Calculated properties

We ran r2SCAN+U on B4 Mg3 Mn5 O16 [No. 1] and found that its elastic tensor component C11 is 182 GPa, its elastic tensor component C12 is 75.8 GPa, its elastic tensor component C13 is 74.1 GPa, its elastic tensor component C22 is 313 GPa, its elastic tensor component C23 is 97.9 GPa and its elastic tensor component C33 is 274 GPa.
When the La-Ni-Rh compound La₂NiRh₃ [No. 166] is calculated with DFT-r2SCAN, the wavelength at the reflectance minimum is 460 nm and the reflectance at the dip is 52 %.
When Ge1 Sb2 Se4 [No. 166] is calculated with r2SCAN+rVV10, the EFG tensor eigenvalue Vzz for Ge is 0.25 ×10²¹ V/m², the electric field gradient asymmetry η at the germanium nucleus is 0.00, the modulus of the germanium nuclear quadrupole coupling e²Qq/h is 1.18 MHz, the Ge NQR frequency ν_NQR (highest line) is 0.196 MHz, the EFG tensor eigenvalue Vzz for Sb is -1.41 ×10²¹ V/m² and the electric field gradient asymmetry η at the antimony nucleus is 0.00.
We ran DFT-r2SCAN on Zr3ZnGa3 [C2/m] and found that its minimum Zn–Ga interatomic distance is 2.43 Å, its distance between nearest gallium atoms is 2.51 Å and its minimum Zr–Ga interatomic distance is 2.80 Å.
We ran DFT-r2SCAN on NiCuAu [Cmcm] and found that its Ni 3d electron count per atom (filled states) is 8.9, its occupied Ni 3d band centre relative to EF is -1.27 eV, its Cu 3d electron count per atom (filled states) is 9.8, its occupied Cu 3d band centre relative to EF is -2.60 eV, its Au 5d electron count per atom (filled states) is 9.7 and its occupied Au 5d band centre relative to EF is -4.98 eV.
We ran DFT-r2SCAN on the Mg-Zn-Ga compound MgZn₂Ga₃ [No. 65] and found that its rigidity modulus is 17.2 GPa, its Young's modulus is 47.5 GPa, its Poisson ratio (ν) is 0.38, its volumetric mass density is 6.09 g/cc, its bulk modulus under hydrostatic loading is 66.7 GPa and its universal anisotropy factor AU is 1.9.
We ran DFT-r2SCAN on the barium strontium germanide Ba₂SrGe₆ [No. 71] and found that its Ba 5p electron count per atom (filled states) is 6.0, its occupied Ba 5p band centre relative to EF is -14.00 eV, its Ge 4s electron count per atom (filled states) is 1.5, its occupied Ge 4s band centre relative to EF is -8.58 eV, its Ge 4p electron count per atom (filled states) is 3.2 and its occupied Ge 4p band centre relative to EF is -2.72 eV.
We ran r2SCAN+U on ZnCrTi(PO4)3 [R3c] and found that its formation energy relative to the convex hull is 8 meV per atom and its volumetric mass density is 3.48 g/cc.
When the erbium manganese phosphide Er₂Mn₁₂P₇ [No. 174] is calculated with DFT-r2SCAN, the ΔHf is -0.8 eV per atom.
When the magnesium aluminum sulfide MgAl₂S₄ [No. 227] is calculated with DFT-r2SCAN, the EFG tensor eigenvalue Vzz for Mg is 0.00 ×10²¹ V/m², the EFG tensor eigenvalue Vzz for Al is -0.30 ×10²¹ V/m², the electric field gradient asymmetry η at the aluminum nucleus is 0.00, the modulus of the aluminum nuclear quadrupole coupling e²Qq/h is 1.07 MHz, the Al NQR frequency ν_NQR (highest line) is 0.321 MHz and the EFG tensor eigenvalue Vzz for S is -1.65 ×10²¹ V/m².
When HfNb3Al2C2 [P3m1] is calculated with DFT-r2SCAN, the K0 is 175 GPa.
When the scandium boride ScB₄ [No. 127] is calculated with DFT-r2SCAN, the unscreened Drude plasma energy is 3.32 eV, the lowest principal unscreened plasma frequency is 2.77 eV, the ħω of the lowest plasmon is 10.13 eV, the solar absorptivity of the opaque material is 51 %, the luminous transmittance T_lum for a 10 nm thin film is 37 % and the hyperbolic bandwidth is 0.00 eV.
We ran r2SCAN+rVV10 on Cs3Ho3US8 [R-3m] and found that its ΔHf is -2.1 eV per atom.
We ran DFT-r2SCAN on Ti5RhIr4 [P4/mmm] and found that its 400–700 nm absorption cross section per volume of a sphere in water in the small-particle limit is 8.6 μm²/μm³ and its 700–1350 nm absorption cross section per volume of a sphere in water in the small-particle limit is 5.2 μm²/μm³.
We ran DFT-r2SCAN on the Ti-V-Cu compound TiVCu [No. 129] and found that its wavelength at the reflectance minimum is 420 nm and its reflectance at the dip is 53 %.
When hambergite (Be₂(BO₃)(OH)) is calculated with DFT-r2SCAN, the rigidity modulus is 66.3 GPa, the Young's modulus is 156 GPa, the Poisson ratio (ν) is 0.17, the volumetric mass density is 2.38 g/cc, the bulk modulus under hydrostatic loading is 72.4 GPa and the universal anisotropy factor AU is 1.4. Experiment gives it a density of 2.3 g/cm³ (hambergite).
We ran r2SCAN+rVV10 on the cesium silver selenide CsAgSe [No. 63] and found that its minimum Ag–Se interatomic distance is 2.48 Å and its minimum Cs–Se interatomic distance is 3.56 Å.
When Ca3CdN [Pm-3m] is calculated with DFT-r2SCAN, the electron effective mass m* is 0.44 m_e.
When In4 S4 Si1 [No. 9] is calculated with r2SCAN+rVV10, the elastic tensor component C44 is 8.2 GPa, the elastic tensor component C55 is 16.9 GPa, the elastic tensor component C66 is 10.0 GPa, the elastic tensor component C15 is -0.3 GPa, the elastic tensor component C25 is 2.7 GPa and the elastic tensor component C35 is 5.1 GPa.
We ran DFT-HSE06 on orthorhombic NH₄BF₄ and found that its calculated bandgap energy is 10.3 eV.
When Cs3KHg2F9 [P-3m1] is calculated with DFT-r2SCAN, the Js is 0.039 T and the Fermi-level spin polarization is -100 %.
When the cesium rubidium potassium fluoride Cs₂RbK₃F₆ [No. 12] is calculated with r2SCAN shifted to the HSE06 gap, the direct-transition absorption onset at α = 1 × 10⁴ cm⁻¹ is 7.87 eV, the calculated excess of the optical onset over the energy gap is 0.17 eV, the direct-transition absorption onset at α = 10 × 10⁴ cm⁻¹ is 8.57 eV, the optical absorption coefficient for vertical transitions at a wavelength of 589 nm is 0.00 per μm and the maximum theoretical PV efficiency for a 0.5-micrometer-thick absorber (direct absorption only) is 0.0 %.
When C16H16Se2 [P21/c] is calculated with r2SCAN+rVV10, the ΔHf is 0.0 eV per atom.
When the indium iridium telluride InIr₂Te₃ [No. 164] is calculated with r2SCAN+rVV10, the interband contribution to ε2 at 3 eV is 14 and the interband contribution to ε2 at 5 eV is 8.3.